Calculated properties

Crystal  Space group  Theory  Calculated direct gap E_g^dir [eV]
La11V4O26  P1, triclinic  r2SCAN+U  1.33